First-principles data

the aqueous oxidation of the Si-Si bond of SiH2(OH)-Si(GeH3)3 (a cluster model of SiGe) by H2O2, 3 further explicit waters, etchant at 1 mol/L, an alternative to the lowest path found, multistep oxidation by r2SCAN-D4/SMD//B3LYP-D4 (remark: this method missed its lab check) -> ΔG‡(25 °C, largest rise from reactants or any earlier minimum) 60.2 kJ mol⁻¹
Ba-doped orthorhombic Pbcn HfO2 with 3.12% of cation sites doped and charge-compensating O vacancies on 1.56% of O sites, on a (001) polar-phase template at -2% epitaxial strain, in its own energetically favored orientation, one Hf31BaO63 quasirandom configuration by r2SCAN+rVV10 -> mean net Bader charge of Ba 1.55 e, mean net Bader charge of Hf 2.73 e, mean net Bader charge of O -1.37 e
C2H4 on O-precovered Ir(111) (quarter monolayer, fcc hollows, 2×2 periodicity), 0.98 intact molecules per nm² by vdW-DF2 (remark: not checked against measurements) -> E_ads (negative for stable adsorption) -0.60 eV
interstitial oxygen in amorphous indium gallium zinc oxide (In:Ga:Zn = 3:2:1), at a site where it rests at charge 0 as a peroxide ion, with O bonded to Ga at 1.89 Å, Ga at 2.06 Å, and O bonded to Ga at 2.08 Å, In at 2.15 Å, In at 2.34 Å by HSE06 (remark: a learned potential made the glass; not checked against measurements, and a related check on crystals missed; the RPA puts such levels lower in energy; one site in one model) -> (0/-2) transition level below the conduction band 0.65 eV
lead-doped HfO2, monoclinic P21/c polymorph, 9.38% cation-site substitution, 4.69% of O sites vacant as compensation, σ = 0, single SQS configuration, Hf29Pb3O61 by PBEsol (remark: not checked against measurements) -> tr(ε_∞)/3 5.24
pristine Co(0001), reaction Ru(EtCp)2 → C14H17Ru* + H* (by C-H scission; Ru(EtCp)2 = bis(ethylcyclopentadienyl)ruthenium) at a full inhibitor layer of butanal (bound by butanal → C4H7O* + ½ H2; 6.1 per nm²), less one molecule per cell,, 1.47 nm² supercell by r2SCAN+rVV10 (remark: the reference layer relaxed to a lower form) -> reacting C-H distance at the transition state 1.73 Å, reacting H-Co distance at the transition state 1.60 Å, reacting C-Co distance at the transition state 2.28 Å
gas-phase reaction TiF2Cl2 → TiFCl2 + F by a collision-limit estimate on ωB97M(2)//PBE0-D3(BJ) (remark: not checked against measurements) -> upper-limit estimate of log10(k_∞ / s⁻¹) at T = 200 °C -41.4, upper-limit estimate of log10(k_∞ / s⁻¹) at T = 300 °C -31.1, upper-limit estimate of log10(k_∞ / s⁻¹) at T = 400 °C -24.0
single Ag atom on suspended 1H-MoS2 monolayer with a 21.8° 5-7 tilt grain boundary having Mo-Mo bonds, activated state for permeation through the membrane by r2SCAN+rVV10 -> deformation energy of the sheet 1.88 eV
bare Si(100), with buckled dimers (p(2×2)) versus methylated amorphous SiO2 (a model of SiOCH), with 2.8 Si-CH3 and 1.4 OH per nm², initial uptake of Ge2H6 with no inhibitor, precursor pressure at the surface 10 Pa by transition-state theory on optB88-vdW//r2SCAN+rVV10 (no better than guessing on published processes) (remark: r2SCAN+rVV10 missed its lab check on sticking probabilities; first steps on ideal surfaces, not a film's selectivity; one patch of a glass that a learned potential made; the limits are for a further step that takes 1 s or no time; the slab may have a lower form; this approach missed its lab check on selectivity) -> lower limit of the log10 uptake rate ratio (bare Si/SiOCH) at 600 °C 9.3, upper bound of log₁₀ of the uptake rate on bare silicon relative to SiOCH at 600 °C 11.2
aqueous conversion of [VOCl(OH)(H2O)3]⁺ (distorted octahedral, singlet) to [VOCl(OH)(H2O)2]⁺ (square pyramidal, singlet), H₂O(l) used to balance the equation by ωB97M-V/SMD//B3LYP-D4 with no outer waters (remark: not checked against measurements) -> standard Gibbs energy change at 25 °C 19.6 kJ mol⁻¹
amorphous Al2O3 with 7.2 OH per nm², reaction [C2H5O]* + MoCl5 → Cl* + [C2H5O]MoCl4 at a full inhibitor layer of ethanol (bound by EtOH + OH* → C2H5O* + H2O; 5.4 per nm²), 1.11 nm² cell, gas at 10 Pa by transition-state theory on optB88-vdW//r2SCAN+rVV10 (remark: not checked against measurements; from a constrained structure, not a true saddle; one patch of a glass that a learned potential made; the slab has a lower form; with estimated vibrations) -> activation energy for reaction out of the adsorbed state from the Arrhenius equation at 400 °C 0.54 eV, log10 k_fwd (k_fwd in s⁻¹, adsorbed reactant) at 400 °C 9.2, log10 of the reactive sticking probability at 400 °C -2.5
Cl substituting for one Ru atom in the outermost plane of stepped Ru(10-15), relaxed Cl position: off-site by RPBE on rescaled rev-vdW-DF2 geometries (remark: the same calculation in rev-vdW-DF2 missed its lab check on pure metals) -> E_sub (Cl from HCl(g) − ½H2(g), Ru to Ru(s)) -0.87 eV, E_seg (vs. equivalent site 3.9 Å deep, negative when this site is preferred) -5.62 eV
θ-NTa, C_{i} diffusion, path: the lowest for long-range travel by r²SCAN (remark: a rival form or path lies close; not checked against measurements) -> ΔV_m (> 0 if the migration barrier rises under compression) -1.1 Å³, strain derivative of the migration barrier for biaxial strain in the (001) plane (tensile positive) -156 meV/%, min. dE_m/dε over orientations (uniaxial stress ∥ [100], tensile ε > 0) -126 meV/%, maximum strain derivative of the migration barrier over orientations, uniaxial stress along [100] (tensile strain positive) -20 meV/%
the reaction CCHC* → CHC* + C* on Si-terminated HfSi(210) (axes b < c < a) by harmonic transition-state theory on RPBE//rev-vdW-DF2 -> log10(k_f/s⁻¹) at 200 °C -7.7, log10(k_f/s⁻¹) at 300 °C -4.0, log10(k_f/s⁻¹) at 400 °C -1.4
InGaZnO4 in a low-density amorphous state at 5.24 g/cm³, Zn atom (bonded to 3 O; to 4 O without the defect; 2.53 Å from the defect) at an O vacancy holding one H (charge -1; as H on metal; the missing O was bonded to 1 In and 2 Zn; nearest metals In at 1.7 Å, Zn at 1.8 Å, Zn at 1.9 Å, Zn at 2.5 Å and Zn at 3.2 Å) by r²SCAN (remark: not checked against measurements; a learned potential made the glass; metals trap two of the electrons, and in HSE06 such forms are almost never as stable as charge +1; without the cell's charged background, about 0.2 eV higher per unit of positive charge; with the core hole its sign may differ) -> initial-state chemical shift of the Zn 1s binding energy from its mean in the defect-free film 0.62 eV, Zn 1s binding energy shift without final-state effects, relative to the same atom in the absence of the defect 0.73 eV
entrance-channel complex of the gas-phase RhCl(PF3)2 + SiH2Cl2 → RhH(PF3)2 + SiHCl3 exchange reaction, singlet state by PBE0-D3(BJ)//ωB97X-D3(BJ) (remark: not checked against measurements) -> enthalpy relative to the separated reactants at 298 K -88.8 kJ mol⁻¹
amorphous In-Ga oxide (In:Ga = 1:2), Ga atom (bonded to 4 O; 3.50 Å from the defect) at interstitial H (charge -1; as H on metal; nearest metals Ga at 1.8 Å, In at 1.9 Å, In at 2.7 Å, Ga at 2.9 Å and Ga at 3.4 Å) by r²SCAN (remark: such values missed their lab check; a learned potential made the glass; usually not the lowest form at this charge; the sign means little, as η is near 1) -> ⁷¹Ga quadrupole coupling C_Q (eQV_zz/h) 20.4 MHz, electric field gradient asymmetry parameter 0.96
amorphous TiO2 with 4.1 OH per nm², reaction OH* + BuPO3H2 → O2P(OH)Bu* + H2O (BuPO3H2 = butylphosphonic acid), 1.46 nm² cell, gas at 10 Pa by transition-state theory on HSE06-D3(BJ)//r2SCAN+rVV10 (remark: r2SCAN+rVV10 missed its lab check on sticking probabilities; an upper limit; no saddle was found; one patch of a glass that a learned potential made; the path is probably at a poor site; with estimated vibrations) -> log10 of the reactive sticking probability at 250 °C 0.0
gas-phase dissociative ionization e⁻ + Ti(iPr)Cl3 → Ti(iPr)Cl2⁺ + Cl + 2 e⁻ by B2GP-PLYP-D3(BJ)//ωB97X-D3(BJ) (remark: not checked against measurements) -> 0 K thermochemical limit for the reaction 11.72 eV
Si(111) with a monolayer of F (one on each outermost Si atom), etch step (*Si)SiF3 + HCl(g) → *SiH + SiClF3(g) (HCl breaking the last Si-Si back bond; once the site has reacted with 2 F2), 1.15 nm² surface cell by rev-vdW-DF2//r2SCAN+rVV10 (remark: r2SCAN+rVV10 missed its lab check on barriers; a lower path may exist; an adsorbed atom starts beneath the surface; other bonds change too) -> forward barrier from the adsorbed state 1.46 eV, ΔE_TS vs. isolated reactants 1.36 eV, overall energy barrier (largest increase from any state to a subsequent one, including desorption) 1.46 eV
unimolecular gas-phase decomposition of SiH3(NiPr2) to SiH3 + NiPr2 by PBE0-D3(BJ)//ωB97X-D3(BJ) (remark: not checked against measurements) -> bond dissociation energy at 0 K 3.54 eV
SiN adsorbed at the Si-terminated (011) face of MnP-structured RhSi, with axes b < a < c by optB88-vdW//rev-vdW-DF2 (remark: the same calculation in rev-vdW-DF2 missed its lab check) -> formation energy E_f with respect to gaseous NH3, SiH4 and H2 0.18 eV
gas-phase dissociative electron attachment e⁻ + MeNHNH2 → CH3NHNH⁻ + H, parent molecule: methylhydrazine by CCSD(T)//ωB97X-D3(BJ) (remark: not checked against measurements) -> 0 K thermochemical limit for the reaction 3.49 eV
hydroxylated monoclinic HfO2(-111), with 2.3 terminal OH and 2.3 bridging OH per nm², O atom (in C2F3O2; bonded to C, and to Hf of the surface; one of 2 alike) of reacted CF3COOH (split into C2F3O2 (on Hf) and H (on O)), coverage 0.76 per nm² by PBEsol ΔSCF on r2SCAN+rVV10 geometries (remark: not checked against measurements; other products may be lower) -> O 1s core-level shift (CLS) from the line of O bound to C in gas-phase CF3COOH -1.82 eV